DFT (r2SCAN) run on ScW2N4 in Pmma, spin-restricted finished: formation energy = -1.0 eV/atom
DFT (r2SCAN) run on BaRuO4 in P2_1/c finished: formation energy = -1.8 eV/atom
r2SCAN+U run on iron orthoniobate (FeNbO4) in P-42_1m finished: formation energy = -2.5 eV/atom
DFT (r2SCAN) run on Ti2Ni2In in P4/mbm finished: formation energy = -0.4 eV/atom
DFT (r2SCAN) run on KNiH3 in Pm-3m finished: formation energy = -0.1 eV/atom
r2SCAN+rVV10 run on Sr2Ag4Nb3O10 in P-42m finished: formation energy = -2.4 eV/atom
DFT (r2SCAN) run on Tl2AgGa3Al4S12 in P2_1 finished: formation energy = -1.0 eV/atom
DFT (r2SCAN) run on LiIn2Ga4 in Fmmm finished: formation energy = -0.1 eV/atom